Computed values

the gas-phase dissociative electron attachment e⁻ + GaMe(OH)2 → GaMe(OH) + OH⁻ was studied in B2GP-PLYP-D3(BJ)//ωB97X-D3(BJ) (remark: not checked against measurements), where its thermodynamic threshold energy at 0 K equals 2.76 eV. the gas-phase dipolar dissociation e⁻ + MoCl(CO)3 → MoCl(CO)2⁻ + CO⁺ + e⁻ was studied in CCSD(T)//ωB97X-D3(BJ) (remark: not checked against measurements), where its thermodynamic threshold energy at 0 K equals 13.27 eV. the Cl-loss channel forming OsO2⁻ in DEA to gaseous OsO2Cl was studied in CCSD(T)//ωB97X-D3(BJ) (remark: not checked against measurements; some of this molecule's thresholds have a large triples correction), where its thermodynamic threshold energy at 0 K equals 1.14 eV. Within CCSD(T)//ωB97X-D3(BJ), the reaction PtO(OH)(g) + e⁻ → PtO⁺(g) + OH⁻(g) + e⁻ (remark: not checked against measurements; some of this molecule's thresholds have a large triples correction; spin-contaminated) is found to have a thermodynamic threshold energy at 0 K of 11.62 eV. Within r2SCAN-D4//ωB97X-D3(BJ), the gas-phase dissociative electron attachment e⁻ + SiH(OEt)3 → Si(OEt)3⁻ + H (remark: not checked against measurements) is found to have a thermodynamic threshold energy at 0 K of 2.63 eV. Within CCSD(T)//ωB97X-D3(BJ), electron-induced heterolytic cleavage of gas-phase Si(SiH3) into the Si cation and the SiH3 anion (remark: not checked against measurements) is found to have a thermodynamic threshold energy at 0 K of 9.21 eV. the dipolar dissociation (DD) channel e⁻ + MoO2Br → O⁻ + [MoOBr]⁺ + e⁻ (gas phase) was studied in r2SCAN-D4//ωB97X-D3(BJ) (remark: not checked against measurements), where its thermodynamic threshold energy at 0 K equals 13.21 eV. Within r2SCAN-D4//ωB97X-D3(BJ), the gas-phase reaction e + AlCl3(OH2) → H2O⁺ + AlCl3 + 2e (remark: not checked against measurements) is found to have a thermodynamic threshold energy at 0 K of 13.49 eV. the gas-phase ion-pair formation e⁻ + SnMe3(OAc) → SnMe3⁺ + OAc⁻ + e⁻ was studied in ωB97M-V//ωB97X-D3(BJ) (remark: not checked against measurements), where its thermodynamic threshold energy at 0 K equals 7.29 eV. the gas-phase ion-pair formation e⁻ + HiPr-amd → iPr-amd⁺ (rearranged) + H⁻ + e⁻ (parent molecule: N,N'-diisopropylacetamidine) was studied in PBE0-D3(BJ)//ωB97X-D3(BJ) (remark: not checked against measurements), where its thermodynamic threshold energy at 0 K equals 8.94 eV. Within r2SCAN-D4//ωB97X-D3(BJ), the loss of H⁻ from FeH(CO)3 on gas-phase electron attachment to leave neutral Fe(CO)3 (remark: not checked against measurements) is found to have a thermodynamic threshold energy at 0 K of 1.92 eV. O⁺ fragment ion production via e⁻ + WO(OH)2 → W(OH)2 + O⁺ + 2e⁻ in the gas phase was studied in CCSD(T)//ωB97X-D3(BJ) (remark: not checked against measurements; a ground state's spin is unsure), where its thermodynamic threshold energy at 0 K equals 21.12 eV.